{"formula": "amorphous HfO2 with 6.7 OH per nm²", "case": "C atom (bonded to 2 H and 2 C; 0.3 Å above the adsorbate-free surface's top heavy atom) of intact adsorbed BuSH, coverage 0.84 per nm²", "xc": "PBEsol ΔSCF on r²SCAN+rVV10 geometries", "remark": "not checked against measurements; one small patch, and a learned potential made the glass", "core-level C 1s binding-energy shift (relative to C bonded to 2 H and 2 C in gaseous BuSH, 1.52 and 1.53 Å from its heavy neighbours) [eV]": -0.99}
{"formula": "dried non-crystalline SiO2 with strained, surface-exposed Si and free OH at an areal density of 1.4 nm⁻²", "case": "C atom (in C6H16NSi; bonded to H, N and 2 C; one of 2 alike) of reacted SiH3(NiPr2) (split into C6H16NSi (on O) and H (on Si)), adsorption density 0.69 nm⁻²", "xc": "HSE06 ΔSCF on r²SCAN+rVV10 geometries", "remark": "not checked against measurements; one small patch, and a learned potential made the glass; the surface is metastable, as it has a lower form; other products may be lower", "core-level C 1s binding-energy shift (relative to C bonded to H, N and 2 C in gaseous SiH3(NiPr2)) [eV]": -0.12}
{"formula": "amorphous Al2O3 bearing 7.2 OH groups per square nanometer", "case": "C atom (bonded to 3 H and Si; one of 3 alike) of intact adsorbed SiMe3(NMe2), adsorption density 0.90 nm⁻²", "xc": "HSE06 ΔSCF on r²SCAN+rVV10 geometries", "remark": "not checked against measurements; one small patch, and a learned potential made the glass; the surface is metastable, as it has a lower form", "C 1s CLS (reference: C bonded to 3 H and 1 Si in gaseous TMSDMA) [eV]": 0.03}
{"formula": "(2×2)-O/Ru(0001) (0.25 ML, hcp hollow)", "case": "C atom (bonded to O and Ru of the surface) of reacted CF (split into CO (with O from the slab, on Ru) and F (on Ru)), adsorption density 0.99 nm⁻²", "xc": "r²SCAN ΔSCF on r²SCAN+rVV10 geometries", "remark": "not checked against measurements; other products may be lower", "C 1s binding energy shift relative to C bonded to 4 H in gas-phase CH4, with the work function of the adsorbate-free surface added [eV]": -0.04, "initial-state contribution to ΔCEBE(C 1s) w.r.t. C bonded to 4 H in an isolated CH4 molecule, with the work function φ of the adsorbate-free slab added [eV]": 4.10, "final-state (FS) term of the C 1s CLS (ref. C bound to 4 H in CH4 gas, adsorbate-free surface WF added) [eV]": -4.14}
{"formula": "pristine molybdenum (110) substrate", "case": "C atom (in C10H9ClHf; bonded to 2 C and Hf, and to 2 Mo of the surface) of reacted HfCp2Cl2 (split into C10H9ClHf (on Mo), H (on Mo) and Cl (on Mo)), adsorption density 0.89 nm⁻²", "xc": "r²SCAN ΔSCF on r²SCAN+rVV10 geometries", "remark": "not checked against measurements; other products may be lower", "core-level C 1s binding-energy shift (relative to C bonded to H, 2 C and Hf in gaseous HfCp2Cl2, after adding the adsorbate-free surface's work function) [eV]": -1.60, "initial-state part of the C 1s shift (relative to C bonded to H, 2 C and Hf in gaseous HfCp2Cl2, after adding the adsorbate-free surface's work function) [eV]": 1.14, "final-state (screening) part of the C 1s shift (relative to C bonded to H, 2 C and Hf in gaseous HfCp2Cl2, after adding the adsorbate-free surface's work function) [eV]": -2.74}
{"formula": "diamond cubic Si", "sg": "Fd-3m", "case": "C on Si's site next to interstitial N, charge -1, atom: C with 4 Si at 1.94 to 2.02 Å, part of the defect", "xc": "PBEsol ΔSCF on r²SCAN geometries", "remark": "such values missed their lab check; one k-point can split like atoms by about 0.3 eV", "C 1s binding energy minus that of carbon substituting for silicon in charge state 0 [eV]": -0.68}